HSE06 on r2SCAN+rVV10 geometries predicts that strontium-doped Hf0.5Zr0.5O2 in the polar Pca2_1 phase, Sr on 3.12% of cation sites with compensating V_O on 1.56% of O sites (ε_xx = ε_yy = +2% referred to the polar phase's (111) plane, this phase's own lowest-energy orientation, one SQS realization, Zr16Hf15SrO63) (remark: not checked against measurements) has an energy referenced to the polar Pca21 film of 0.0 meV per formula unit.
DFT-PBEsol predicts that polar orthorhombic (Pca21) Hf0.5Zr0.5O2 with Ce on 6.25% of the cation sites (clamped to the polar phase's (001) plane at +3% biaxial strain, in its own lowest orientation, one quasi-random Hf15Zr15Ce2O64 cell) (remark: not checked against measurements) has an energy referenced to the polar Pca21 film of -19.2 meV per formula unit.
DFT-r2SCAN predicts that strontium-doped HfO2 in the polar Pca2_1 phase, Sr on 6.25% of cation sites with compensating V_O on 3.12% of O sites (ε_xx = ε_yy = 0% referred to the polar phase's (001) plane, this phase's own lowest-energy orientation, one SQS realization, Hf30Sr2O62) (remark: not checked against measurements) has an energy referenced to the polar Pca21 film of 0.0 meV per formula unit.
r2SCAN+rVV10 predicts that the tetragonal polymorph of HfO2 (P42/nmc) with 6.25% of its cation sites taken by Al and 6.25% by Ta (ε_xx = ε_yy = 0% referred to the polar phase's (001) plane, this phase's own lowest-energy orientation, one SQS realization, Hf28Al2Ta2O64) (remark: this method missed its lab check; the tetragonal cell is distorted, and is tetragonal only on average) has an energy referenced to the polar Pca21 film of 33.0 meV per formula unit.
DFT-PBEsol predicts that the tetragonal polymorph of HfO2 (P42/nmc) with 6.25% of its cation sites taken by Al and 6.25% by Nb (ε_xx = ε_yy = -2% referred to the polar phase's (001) plane, this phase's own lowest-energy orientation, one SQS realization, Hf28Al2Nb2O64) (remark: the same calculation in r2SCAN+rVV10 missed its lab check; the tetragonal cell is distorted, and is tetragonal only on average) has an energy referenced to the polar Pca21 film of 23.7 meV per formula unit.
DFT-r2SCAN gives ZrO2 in the tetragonal P42/nmc structure with Zn replacing 3.12% of the cations, charge-balanced by vacancies on 1.56% of the O sites (ε_xx = ε_yy = 0% referred to the polar phase's (001) plane, this phase's own lowest-energy orientation, one SQS realization, Zr31ZnO63) (remark: the same calculation in r2SCAN+rVV10 missed its lab check) an energy referenced to the polar Pca21 film of 21.0 meV per formula unit.
DFT (LDA) predicts that polar o-HfO2 with 12.5% of the cations replaced by Ti (ε_xx = ε_yy = 0% referred to the polar phase's (111) plane, this phase's own lowest-energy orientation, one SQS realization, Hf28Ti4O64) (remark: not checked against measurements) has an energy referenced to the polar Pca21 film of 0.0 meV per formula unit.
r2SCAN+rVV10 predicts that polar orthorhombic (Pca21) ZrO2 with Mg on 6.25% of the cation sites and compensating vacancies on 3.12% of the O sites (clamped to the polar phase's (111) plane at 0% biaxial strain, in its own lowest orientation, one quasi-random Zr30Mg2O62 cell) (remark: not checked against measurements) has an energy referenced to the polar Pca21 film of -1.3 meV per formula unit.